First-principles data

With DFT-r2SCAN, we obtain for FeS₆Ti₃ in P3̄1c a cell volume per atom of 17.6 A^3/atom.

Calculations on Hf₂Os₃P in P6₃/mmc with DFT-r2SCAN yield a formation enthalpy of -0.48 eV per atom.